Simulation summary

hydrolysis of the Si–O bond in the SiO2 cluster model Si(OH)3-OSi(OH)3 by H2O in aqueous solution, no further explicit waters, etchant at 1 mol/L, associative path by r2SCAN-D4/SMD//B3LYP-D4 (remark: this method missed its lab check; the change with temperature is unreliable) → log10 k (Eyring, per bond, k in s⁻¹, 80 °C, pure water) -7.1, log10 k (Eyring, per bond, k in s⁻¹, 160 °C, pure water) -4.4
breaking of the Hf-O bond in a cluster model of HfO2, Hf(OH)3-OHf(OH)3, on reaction with H2PO4⁻ in the aqueous phase, 3 further explicit waters, etchant at 1 mol/L, a path on which the metal first binds the new group by ωB97M-V/C-PCM//B3LYP-D4 (remark: this method missed its lab check; the change with temperature is unreliable; the metal has fewer neighbors than in many solids, so may react far more easily than its film; the metal may hold too few waters; ωB97M-V's barriers on metals are below measured ones; forms with a further bridge, which can be much lower, were left out) → base-10 logarithm of the per-bond Eyring rate in s⁻¹ at 80 °C and an etchant concentration of 1 mol L⁻¹ -2.3, base-10 logarithm of the per-bond Eyring rate in s⁻¹ at 160 °C and an etchant concentration of 1 mol L⁻¹ 0.2
aqueous oxidation of the Ge-Ge bond of GeH(SiH3)2-GeH3 (a cluster model of SiGe) by HO2⁻, 3 further explicit waters, etchant at 1 mol/L, multistep oxidation by LC-ωPBE-D3(BJ)/SMD//B3LYP-D4 (remark: this method missed its lab check; the change with temperature is unreliable; ωB97M-V's barriers for Ge and SiGe are far above those from measured etch rates) → base-10 logarithm of the per-bond Eyring rate in s⁻¹ at 80 °C and an etchant concentration of 1 mol L⁻¹ -10.9
ethylenediamine-assisted hydrolysis of the Si–O bond in Si(OH)2F-OSiH3 (SiO2 cluster model) in aqueous solution, 3 further explicit waters, etchant at 1 mol/L, associative path by ωB97M-V/C-PCM//B3LYP-D4 (remark: this method missed its lab check; the change with temperature is unreliable) → base-10 logarithm of the per-bond Eyring rate in s⁻¹ at 80 °C and an etchant concentration of 1 mol L⁻¹ 5.8
Zn-O bond-breaking reaction between HF and Zn(OH)(H2O)2-OZn(OH)(H2O)2 in water (model cluster for oxides of In, Ga, Zn or Sn, including IGZO and ITO), 3 further explicit waters, etchant at 1 mol/L, a path on which the metal first binds the new group by ωB97M-V/C-PCM//B3LYP-D4 (remark: this method missed its lab check; the change with temperature is unreliable; the metal has fewer neighbors than in many solids, so may react far more easily than its film; the metal may hold too few waters; ωB97M-V's barriers on metals are below measured ones; forms with a further bridge, which can be much lower, were left out) → base-10 logarithm of the per-bond Eyring rate in s⁻¹ at 80 °C and an etchant concentration of 1 mol L⁻¹ 8.9
the aqueous cleavage of the Ge-O bond of Ge(OH)3-OGe(OH)3 (a cluster model of GeO2) by NH3, 3 further explicit waters, etchant at 1 mol/L, associative path by LC-ωPBE-D3(BJ)/SMD//B3LYP-D4 (remark: this method missed its lab check; the change with temperature is unreliable) → base-10 logarithm of the per-bond Eyring rate in s⁻¹ at 80 °C and an etchant concentration of 1 mol L⁻¹ 1.8
the aqueous cleavage of the Si-Si bond of SiH(SiH3)2-SiH3 (a cluster model of silicon) by water (helped by NH3), 3 further explicit waters, etchant at 1 mol/L, associative path by LC-ωPBE-D3(BJ)/SMD//B3LYP-D4 (remark: this method missed its lab check; the change with temperature is unreliable) → base-10 logarithm of the per-bond Eyring rate in s⁻¹ at 80 °C and an etchant concentration of 1 mol L⁻¹ -5.4
aqueous cleavage of the Si-O bond of Si(OCH3)2(CH=CH2)-OCH3 by OH⁻, 3 further explicit waters, etchant at 1 mol/L, associative path by ωB97M-V/C-PCM//B3LYP-D4 (remark: this method missed its lab check; the change with temperature is unreliable) → base-10 logarithm of the per-bond Eyring rate in s⁻¹ at 80 °C and an etchant concentration of 1 mol L⁻¹ 0.2